Simulation summary

According to r2SCAN+rVV10//rev-vdW-DF2, the reaction acac* → CH3C(CH)O* + CH3CO* on Mo(110) (acac: acetylacetonate) (remark: the same calculation in rev-vdW-DF2 missed its lab check) has an energy barrier for the surface reaction from the adsorbed initial state of 0.45 eV. At the scalar-relativistic r2SCAN level, the yttrium–ruthenium neutral-atom pair in isolation (lowest electronic state found, spin-unrestricted) shows a S² expectation value at an internuclear distance of 0.3 Å of 0.76, a S² expectation value at an internuclear distance of 0.35 Å of 0.75, a S² expectation value at an internuclear distance of 0.4 Å of 1.76, a S² expectation value at an internuclear distance of 0.45 Å of 3.75, a S² expectation value at an internuclear distance of 0.5 Å of 0.75 and a S² expectation value at an internuclear distance of 0.6 Å of 0.76. According to transition-state theory on optB88-vdW//r2SCAN+rVV10, bis(ethylcyclopentadienyl)ruthenium adsorbed on a full inhibitor layer of methanethiol (bound by MeSH → CH3S* + ½ H2; 6.1 per nm²), less one molecule per cell, on clean Cu(111) surface (1.48 nm² cell, gas at 10 Pa) (remark: not checked against measurements; the inhibitors move aside, over an unknown barrier; with estimated vibrations) has a log10 θ_mol,eq (fractional, non-reactive) at 250 °C of -5.7. At the HSE06 on r2SCAN geometries level, the single Shockley stacking fault (4,2) on (0001) in SiC (space group P63mc) (6H polytype, Zhdanov numbers counted towards the Si face, repeated every 45 Å) shows a calculated E_g without the fault of 2.913 eV. At the harmonic transition-state theory on rev-vdW-DF2 level, the reaction Mo((CH3)3CNH)((CH3)3CN)(NH2)* → Mo((CH3)3CNH2)((CH3)3CN)(NH)* on Mo/N-terminated β-Mo2N(001) (remark: this method missed its lab check on barriers; the program warned about an electronic state) shows a log10 k_fwd (s⁻¹) at 200 °C of -0.3, a log10 k_fwd (s⁻¹) at 300 °C of 2.2 and a log10 k_fwd (s⁻¹) at 400 °C of 4.0. At the r2SCAN on r2SCAN+rVV10 geometries level, a slab model of the orthorhombic Pca21 HfO2 (100) surface (free-standing, 2 cation layers) (polar axis c, with 2 H2O taken up on each face per 25 Å² cell) (remark: the same calculation in r2SCAN+rVV10 missed its lab check; rough, as the bare film leaves this phase) shows an E_ads per H2O on the clean slab (negative if exothermic) of -1.244 eV. At the r2SCAN with half a core hole level, an O atom (neighbours Ga at 1.89 Å (which has 4 O), Ga at 1.91 Å (4 O), Zn at 2.08 Å (4 O), Zn at 2.14 Å (4 O); 2.8 Å from the defect) at an O vacancy (charge 0; the missing O was bonded to 2 Ga and 1 Zn; nearest metals Ga at 1.3 Å, Zn at 1.9 Å, Ga at 2.5 Å, Ga at 3.1 Å and Zn at 3.4 Å) in amorphous-phase InGaZnO4 (1 eV broadening, energy scale calibrated to ZnO's measured peak) (remark: such values missed their lab check; a learned potential made the glass) shows a leading-edge position of the O K-edge XAS at σ_abs = 0.25 Mb of 532.95 eV, a centroid energy of the O K-edge absorption spectrum between 528 and 548 eV of 539.04 eV, an O K-edge XAS peak position (1st of 2 peaks) of 535.6 eV and an O K-edge absorption peak energy (2nd of 2 peaks) of 546.2 eV. At the PBEsol on r2SCAN geometries level, the model's only Ta atom bonded to five N and one Hf in the electrode in a stack of TaN(001)/m-HfO2(001)/TaN(001) stack (remark: atoms' shifts narrowly missed their lab check; one small model of the interface; the stack has a lower, rebuilt form) shows an initial-state ΔE_B(Ta 4f) relative to the mean E_B inside the electrode of 0.06 eV. According to r2SCAN ΔSCF, a Ga atom (with a share of the trapped electrons; neighbours O at 1.86, 1.92 and 1.96 Å; nearest metal Zn at 2.57 Å; 1.54 Å from the defect) at an O vacancy (charge 0; the missing O was bonded to 1 Ga and 2 Zn; nearest metals Ga at 1.5 Å, Zn at 1.6 Å, Zn at 2.0 Å, Zn at 3.5 Å and Zn at 3.6 Å) in amorphous In-Ga-Zn oxide (In:Ga:Zn = 1:1:2) (remark: not checked against measurements; a learned potential made the glass) has a Ga 2p XPS binding energy shift vs. the mean over Ga atoms in the defect-free film of -0.22 eV. According to scalar-relativistic r2SCAN, an isolated pair of neutral Ge and Ag atoms (lowest electronic state found) has a HOMO energy at 2.2 Å of -4.44 eV. According to r2SCAN ΔSCF on r2SCAN+rVV10 geometries, a C atom (in C2H6Al; bonded to 3 H and Al, and to Si of the surface) of reacted AlMe3 (split into C2H6Al (on Ge and Si) and CH3 (on Si)) on pristine Si0.5Ge0.5(100) with buckled dimers in a p(2×2) arrangement (coverage 0.82 per nm²) (remark: its lab check passed, but had no case like this; one random arrangement of the alloy; other products may be lower) has a C 1s BE (vs. E_vac of the adsorbate-free surface, one-point calibration to experiment) of 289.99 eV. At the scalar-relativistic LDA level, the arsenic–lead neutral-atom pair in isolation (lowest electronic state found, head-on collision, by centre-of-mass energy) (remark: not checked against measurements; lacks spin-orbit coupling, which matters here) shows a turning-point distance for a collision energy of 1 eV of 1.863 Å, a turning-point distance for a collision energy of 3 eV of 1.793 Å, a turning-point distance for a collision energy of 10 eV of 1.641 Å, a turning-point distance for a collision energy of 30 eV of 1.435 Å and a turning-point distance for a collision energy of 100 eV of 1.174 Å. At the HSE06 on r2SCAN geometries level, an O atom (bonded to 3 Ga at 1.87 to 1.93 Å) in amorphous In-Ga-Zn-O (In:Ga:Zn = 2:1:1) (defect-free, quenched sample 3) (remark: such values missed their lab check; a learned potential made the glass) shows a ¹⁷O quadrupolar coupling constant C_Q of 4.41 MHz. According to ωB97M-V//ωB97X-D3(BJ), gaseous Bi(OH)3 (name: trihydroxobismuth) has a Bi 6p character of the excess-electron orbital in the relaxed anion of 78 %, an O 2p character of the excess-electron orbital in the relaxed anion of 19 % and a root-mean-square orbital radius r_rms of the excess electron (relaxed anion) of 1.9 Å. According to r2SCAN+rVV10, GaN:Yb (33.3 cat%), layered hexagonal structure with the layers fixed flat (stress-free, one quasi-random Ga32Yb16N48 cell) has a CN_eff(Ga) of 3.7, a mean bond length at Ga sites of 1.993 Å, a CN_eff(Yb) of 4.7, a mean bond length at Yb sites of 2.222 Å, a CN_eff(N) of 3.8 and a mean bond length at N sites of 2.053 Å. At the r2SCAN+rVV10 level, TiO2 crystallized in the anatase phase ((001) film strained 50% of the way to the lattice of SrRuO3, space group I41/amd) (remark: not checked against measurements) shows a normalised weight w_O at the valence band edge of 0.97 and a normalized projection of the CBM onto Ti atoms of 0.98. According to r2SCAN on HSE06 geometries, F on O's site next to a vacancy of Ga in β-Ga2O3 (space group C2/m) (charge +1, spin 3/2, on the Ga site with 4 O at a mean 1.84 Å and the O site with 3 Ga at a mean 1.91 Å, about Cs symmetry, nucleus: O with 3 Ga at 1.85 to 1.96 Å, 2.53 Å from the atom with the most spin, mean of 2 alike) (remark: the ground state is unsure) has a ¹⁷O quadrupole coupling constant of 3.84 MHz and a spin-up minus spin-down electron count in the atom's Voronoi cell of 0.114 electrons. According to ωB97X-D3(BJ), gaseous PhNMe2⁺ (doublet, cation of: N,N-dimethylaniline) has a Hirshfeld charge on each CH3 group of 0.23 e, a N partial atomic charge (Hirshfeld) of 0.03 e, a Hirshfeld partial charge on the carbon bearing no hydrogen of 0.08 e, a least positive Hirshfeld (stockholder) charge carried by any one CH group of 0.07 e, a most positive CH group charge (Hirshfeld) of 0.12 e and a net spin population on each CH3 unit in the Hirshfeld (stockholder) scheme of 0.05. At the transition-state theory on optB88-vdW//r2SCAN+rVV10 level, the reaction N-H* + MoO2Cl2 → N-MoO2Cl* + HCl at a full inhibitor layer of pinacolborane (bound by HBpin + H* → BC6H12O2* + H2; 1.7 per nm²), less one molecule per cell, on amorphous Si3N4 with 4.3 NH2 and 4.3 NH per 100 Å² of surface (1.16 nm² cell, gas at 10 Pa) (remark: not checked against measurements; its edge-sharing tetrahedra may be unusually reactive; one patch of a glass that a learned potential made; the slab has a lower form; with estimated vibrations) shows an Arrhenius activation energy of the surface reaction starting from the adsorbed state at 400 °C of 1.25 eV, a common logarithm of the forward reaction rate coefficient (per second, from the adsorbed state) at 400 °C of 3.8, a log k_b (base 10, backward reaction, s⁻¹) at 400 °C of 9.9, a k_B T² d ln k_des/dT for the gaseous product at 400 °C of 0.54 eV, a decadic logarithm of the rate constant for release of the gaseous product from the surface in s⁻¹ at 400 °C of 11.3 and a log10 of the reactive uptake coefficient at 400 °C of -2.2. At the DFT (PBEsol) level, SrHfO3 perovskite with 2 Nb on Hf sites and 1 strontium vacancy per 8 f.u. (lowest arrangement found, stress-free, space group P1, pseudocubic axes a ≤ b ≤ c) (remark: the same calculation in r2SCAN+rVV10 missed its lab check; the cell is polar, so this may be a frozen ferroelectric's response) shows a soft-mode frequency (E ∥ a) of 169 cm-1, a soft-mode frequency ω_s in the b direction of 89 cm-1, a soft-mode frequency along the c axis of 196 cm-1, a soft-mode share of the a-axis lattice permittivity of 0.11, a soft-mode share of the b-axis lattice permittivity of 0.12 and a soft-mode fraction of the ionic dielectric constant along c of 0.09. At the ωB97M-V//ωB97X-D3(BJ) level, the fragmentation of gaseous ReOCl⁺ to ReO⁺ and a neutral Cl atom (remark: not checked against measurements; a ground state's spin is unsure) shows a D(0 K) of 4.26 eV. At the rev-vdW-DF2 level, one copper atom incorporated on the nickel sublattice of NiSi at 0.1 Å below the Ni/Si-terminated (010) face (axes b < a < c) shows a h_Cu above the clean-surface top atomic plane of 0.06 Å, an off-site displacement of Cu of 0.15 Å, a closest copper–silicon contact distance of 2.35 Å, a closest copper–nickel contact distance of 2.62 Å, a net Bader charge of Cu of -0.09 e and a greatest distance moved by a host atom of 0.21 Å. According to DD-RSH-CAM, interstitial Si in GeAsSe (space group Pnna, #52) (remark: a charge may not be stable; a lower state may be missing; this method missed its lab check) has a charge-state transition level (4+/2+) referenced to the VBM of 0.15 eV and a charge-state transition level (4+/2+) under the CBM of 2.33 eV. According to DD-RSH-CAM, Ta on Hf's site in HfZrO4 (space group Cmmm) (remark: a further charge may be stable; this method missed its lab check) has a highest stable charge q of 1 e. At the a collision-limit estimate on r2SCAN-D4//PBE0-D3(BJ) level, the gas-phase reaction Ca(nacnac)2 → Ca(nacnac) + nacnac (nacnac: N,N'-dimethyl-2,4-pentanediiminato) (remark: not checked against measurements) shows a log10 of an upper bound on the high-pressure rate constant in s⁻¹ at 200 °C of -24.2, a log10 of an upper bound on the high-pressure rate constant in s⁻¹ at 300 °C of -16.3 and a log10 of an upper bound on the high-pressure rate constant in s⁻¹ at 400 °C of -10.8. At the PBEsol ΔSCF on r2SCAN+rVV10 geometries level, a Cl atom (in ClMoO2; bonded to Mo) of the adsorbed product of the step O-H* + MoO2Cl2 → O-MoO2Cl* + HCl on hydroxylated anatase TiO2 (001) facet with 4.7 singly coordinated OH groups per nm² (coverage 0.78 per nm²) (remark: not checked against measurements; the real surface's full reconstruction is left out; the product may have lower forms) shows a chemical shift ΔE_b of the chlorine 2p3/2 binding energy relative to chlorine bonded to molybdenum in MoO2Cl2 vapour of -1.89 eV. At the optB88-vdW//rev-vdW-DF2 level, the reaction NbI5* + Si* → NbI4* + SiI* on Si-terminated NbSi2(10-12) (remark: this method puts whole depositions too far uphill; the surface itself rearranges; a pose with a barely broken bond is lower) shows a reaction energy at infinite separation of the adsorbed species of -1.08 eV. According to PBEsol + non-self-consistent spin-orbit coupling on rescaled r2SCAN geometries, a freestanding 1.72 nm (100) film of TaAs (tantalum monoarsenide) (space group I4_1md, #109) (10 atomic layers, 300 K, current along [010]) (remark: not checked against measurements) has a ballistic conductance per unit width of 2.68 G₀/nm, a ballistic conductance per unit area of 0.121 ×10¹⁵ S/m², a ballistic G/A as a fraction of the bulk value of 3.68 and an electrical conductivity normalized to the bulk value for the same constant relaxation time of 2.01. According to ωB97M-V/C-PCM//B3LYP-D4, the aqueous cleavage of the Ga-N bond of Ga(OH)2(H2O)-NH2 (a cluster model of GaN) by HCl (3 further explicit waters, etchant at 1 mol/L, its parts already together, a path on which the metal first binds the new group) (remark: this method missed its lab check; the change with temperature is unreliable; the metal has fewer neighbors than in many solids, so may react far more easily than its film; the metal may hold too few waters; ωB97M-V's barriers on metals are below measured ones) has a common logarithm of the transition-state theory (TST) rate per bond per second with 1 molar pre-associated etchant at 80 °C of 7.6. At the rev-vdW-DF2 level, N2 on unpassivated CoSi2(111), Si-Co-Si trilayer-terminated (coverage 0.91 per nm², intact) shows a length of the shortest adsorbate-to-surface N-Co bond of 1.81 Å. At the LAK on r2SCAN geometries level, a Ga atom (bonded to 4 O; 3.88 Å from the defect) at an O vacancy holding one H (charge -1; as H on metal; the missing O was bonded to 3 Ga; nearest metals Ga at 2.1 Å, Ga at 2.2 Å, Ga at 2.3 Å, Ga at 3.1 Å and Ga at 3.7 Å) in amorphous indium-gallium oxide (1:5 In:Ga) (remark: such values missed their lab check; a learned potential made the glass; metals trap two of the electrons, and in HSE06 such forms are almost never as stable as charge +1; includes a lasting rearrangement of the glass) shows a ⁷¹Ga quadrupole coupling C_Q (eQV_zz/h) of 11.8 MHz. According to r2SCAN meta-GGA, an O atom (bonded to 2 In and 1 Ga; 3.86 Å from the defect) at interstitial H (charge +1; as a hydroxyl; nearest metals In at 2.4 Å, In at 2.8 Å, In at 2.8 Å, In at 2.9 Å and Ga at 3.0 Å) in amorphous In-Ga-Zn-O (In:Ga:Zn = 4:1:1) (remark: such values missed their lab check; a learned potential made the glass) has a ¹⁷O quadrupolar coupling constant C_Q of 5.11 MHz and an electric field gradient asymmetry parameter of 0.58.